{"formula": "Sc17AlIr6O36", "sg": "No. 1", "xc": "r2SCANh", "volume [Å³ per atom]": 11.5}